r²SCAN gives In₂MgGeN₄ (space group I4̄2m) a lowest antisite pair formation energy of 0.29 eV.
r²SCAN gives V₄Mg₃YO₁₂ (space group P1) a shear modulus μ of 95 GPa and a modulus of elasticity in tension of 247 GPa.